Computed values

Formula & Symmetry & System & Theory & Remark & Result \\
\hline
YHOSe & P2$_{1}$/m & - & SevenNet-l3i5+D3(BJ) (machine-learned potential) & - & lowest optical phonon at the zone centre (negative if imaginary) 85.21 cm⁻¹ \\
caesium calcium iodide (10$\bar{1}$0) & R$\bar{3}$c & 10.0 Å film & PBEsol & - & computed band gap 3.9 eV \\
uranium trialuminide (111) & Pm$\bar{3}$m & 4.9 Å film & HSE06 & not the ground state; doubtful: differences from other cells or methods may come from unequal k-meshes, smearings or other settings & largest spin moment on one atom 2.198 μB \\
AuSbTe2 & Cmmm & neutral Te-on-Sb antisite, 32-atom cell & r2SCAN & - & mean outward shift of the defect site's first shell of neighbours 0.104 Å; largest shift of a host atom 0.150 Å \\
Y$_{5}$SiSe$_{5}$ & C2/m & - & PBEsol & - & bulk modulus 66 GPa \\
GaCoFeSi (110) & F$\bar{4}$3m & 5.9 Å film & LDA & - & work function 5.1 eV \\
AlZnSiN$_{3}$ & P1 & point defect Pb$_{\mathrm{Al}}$, 1 in 6 & DD-r2SCANH & - & computed widest gap near the Fermi level 1.783 eV; computed gap between filled and empty levels 1.628 eV; net spin moment of the cell 1 μB; largest spin moment on one atom 0.191 μB \\
In$_{3}$Ir$_{2}$TiZr$_{2}$ & Amm2 & point defect Ta$_{\mathrm{Zr}}$, 1 in 6 & vdW-DF3-opt2 & doubtful: it includes the strain energy of another functional's geometry & substitution energy 1.3 eV \\
Te2Se & R3m & sheet, 1 layer & HSEsol & - & computed smallest direct gap 1.454 eV; hole mass (harmonic mean over directions) 0.590 m_e \\
ordered NbNiGe$_{0.5}$Si$_{0.5}$ (010) & Pmc2$_{1}$ & 21.3 Å film & PET-OMat-S (machine-learned potential) & - & surface energy 2.1 J/m² \\
Cs2KTiF6 & Fm-3m & neutral Cs vacancy, 30-atom cell & r2SCAN & - & density of states within about 0.4 eV of the Fermi level 0.251 states/eV per atom; spin polarisation near the Fermi level 99.85 %; net spin moment of the cell 2 μB; largest spin moment on one atom 0.661 μB \\
Sn$_{7}$Ti$_{10}$ & P$\bar{3}$1m & point defect Hf$_{\mathrm{Ti}}$ (14-fold site), 1 in 20 & TM & doubtful: it includes the strain energy of another functional's geometry & substitution energy 0.1 eV \\
Ga$_{4}$CuRh$_{3}$Sr$_{2}$ & P$\bar{4}$m2 & point defect Ga$_{\mathrm{Rh}}^{0}$ (5-fold site), 30-atom cell & HSE06 & - & density of states within about 0.4 eV of the Fermi level 0.411 states/eV per atom \\
Al$_{4}$Cu$_{3}$Pt$_{2}$ & P2/m & point defect B$_{\mathrm{i}}^{0}$, 36-atom cell & HISS & - & density of states within about 0.4 eV of the Fermi level 0.273 states/eV per atom \\
Ga2Al5P4As3 & R3m & Se substituting for P (site 3 of 4), 1 in 16 & HSE06 & - & substitution energy 0.8 eV \\
GaB$_{2}$P$_{3}$ & Cm & point defect V$_{\mathrm{P}}^{0}$ (site 1 of 6), 24-atom cell, from the pure elements & r2SCAN+rVV10 & doubtful: the cell, or its vacuum, may be too small for this result & formation energy 4.4 eV \\
SrAg2Te2 & P-3m1 & (11-20) surface, 13.9 Å film & vdW-DF-C09 & doubtful: it includes the strain energy of another functional's geometry & surface energy 0.6 J/m² \\
GaCdZnLiSe$_{4}$ & I$\bar{4}$ & - & PBEsol & - & hole mass (harmonic mean over directions) 0.376 m_e; shear modulus (Hill average) 19.02 GPa; Young's modulus (Hill average) 50.42 GPa; highest zone-centre vibration of the computed cell 346.7 cm⁻¹; energy of mixing from LiZn2GaSe4 and LiCd2GaSe4 in the I-42m structure -0.972 meV/atom; Poisson's ratio (Hill average) 0.325 \\
InZn$_{2}$La (001) & Pmma & 23.0 Å film & r2SCAN+SOC & - & density of states within about 0.2 eV of the Fermi level 0.417 states/eV per atom \\
TiSc$_{5}$As$_{6}$ & C2/m & point defect V$_{\mathrm{As}}^{0}$ (site 1 of 2), 36-atom cell & PBEsol & - & density of states within about 0.4 eV of the Fermi level 0.377 states/eV per atom \\
zirconium(II) chloride & Fmm2 & - & optB88-vdW & - & computed band gap 0.8 eV \\
Ga$_{4}$Cu$_{2}$VZr & P4mm & - & HSE06 & doubtful: the cells may be in different spin or electronic states, so their differences needn't come from the stated change & density of states within about 0.4 eV of the Fermi level 0.395 states/eV per atom \\
Sr$_{3}$BaSb$_{2}$O & I4mm & - & r2SCAN & - & hole mass (harmonic mean over directions) 0.298 m_e \\
Sn3Ge5C2 & Imm2 & (010) surface, 7.7 Å film & PBEsol & - & work function 4.5 eV \\
Co5Pt3Pd2 & P4/mmm & Fe substituting for Co (next to 4 Co and 8 Pt), 4% Fe & r2SCAN & - & density of states within about 0.4 eV of the Fermi level 0.845 states/eV per atom; spin polarisation near the Fermi level -65.51 %; net spin moment of the cell 61.3 μB; largest spin moment on one atom 3.285 μB \\
chromium gallium carbide & R$\bar{3}$m & - & HSE12 & - & density of states within about 0.2 eV of the Fermi level 0.247 states/eV per atom; spin polarisation near the Fermi level -17.02 %; largest spin moment on one atom 2.500 μB \\
CuC2NH2Br & P-1 & sheet, 2 layers & revTPSS & - & computed band gap 0.9 eV \\
CrLiCs$_{2}$Br$_{6}$ & P$\bar{3}$m1 & - & r2SCAN-L & - & net magnetic moment 0.3 μB per atom \\
CdCu$_{2}$SiS$_{4}$ (100) & I$\bar{4}$2m & 13.5 Å film & SCAN+rVV10 & doubtful: it includes the strain energy of another functional's geometry & surface energy 1.0 J/m² \\
Ge$_{2}$N$_{2}$O & Cm & point defect Zn$_{\mathrm{Ge}}$, 1 in 12 & DD-r2SCANH & - & computed gap between filled and empty levels 2.959 eV; net spin moment of the cell 2 μB; largest spin moment on one atom 0.722 μB \\
PtMo$_{2}$C & P$\bar{3}$m1 & - & SOGGA & - & density of states within about 0.4 eV of the Fermi level 0.707 states/eV per atom \\
majindeite (Mo$_{3}$Mg$_{2}$O$_{8}$) & - & point defect Ag$_{\mathrm{Mo}}$, 1 in 6 & PBEsol & doubtful: this method may have relaxed the cell to another structure than the given one & density of states within about 0.4 eV of the Fermi level 0.241 states/eV per atom \\